Computed values

Al₂Cu₅Pt₈ in I4̄ by r2SCAN → net magnetic moment 0.0 μB/atom
V2Cl5F in Fdd2 by r2SCAN+U → net magnetic moment 0.0 μB/atom
calcium bisulfide in P3̄m1 by r2SCAN+rVV10 → net magnetic moment 0.0 μB/atom
RhNiCo₄ in Amm2 by r2SCAN → net magnetic moment 1.5 μB/atom
OsTlCl₆ in F4̄3m by r2SCAN → net magnetic moment 0.0 μB/atom
TlNbS3 in P63mc by r2SCAN → net magnetic moment 0.0 μB/atom
MgBaAsH in P31m by PBE → net magnetic moment 0.0 μB/atom
sodium triborate in P2₁ by PBE → net magnetic moment 0.0 μB/atom